| crystal | symmetry | system | theory | remark | result |
|---|---|---|---|---|---|
| K2NiCl5 | I4mm | - | DFT (LDA) | - | largest on-site spin moment 0.598 μ_B |
| Cr2Mg2O7 | C2/m | - | DFT-r2SCAN | - | largest on-site spin moment 0.907 μ_B |
| TaPd5Al | P4/mmm | neutral He interstitial, 28-atom cell, from the pure elements | DFT-PBEsol | - | E_form 2.08 eV |
| Y3Pt2Ni | P4/mmm | - | DFT-HSE06 | - | formation energy from the elements -1.01 eV/atom |
| MgZrAl | P-62m | (10-10) surface, 6.8 Å film | mTASK | - | density of electronic states g(E) within roughly 0.2 eV on either side of the Fermi level 0.789 states/eV per atom |
| Sc5AsSe5 | C2/m | (100) surface, 17.1 Å thick film | DFT-PBEsol | - | density of electronic states g(E) within roughly 0.2 eV on either side of the Fermi level 0.410 states/eV per atom |
| TaHfGe | P4/nmm | - | DFT-r2SCAN | - | density of electronic states g(E) within roughly 0.2 eV on either side of the Fermi level 0.360 states/eV per atom |
| InGa3Te4 | P63mc | Zn substituting for Ga (site 1 of 3), 1 in 18 | r2SCAN+D3(BJ) | - | substitution energy 0.41 eV |
| Sr2LaCu9 | C2/m | neutral Cu vacancy (site 1 of 3), 36-atom cell, from the pure elements | SevenNet-0 (machine-learned potential) | - | E_form 0.67 eV |
| AuCuRb2Cl2Br4 | I4/mmm | (100) surface, 11.1 Å thick film | r2SCAN+SOC | doubtful: it includes the strain energy of another functional's geometry | surface energy σ 0.15 J/m² |
| 2H-TaS2 | - | Mo_Ta defect, substitution level 1/8 | rVV10 | - | substitution energy 0.60 eV |
| W4Nb3Ta | Pmmm | Mo_W defect (next to 8 Nb), dopant: Mo, 12.5% | vdW-DF-cx | - | density of electronic states g(E) within roughly 0.4 eV on either side of the Fermi level 0.689 states/eV per atom |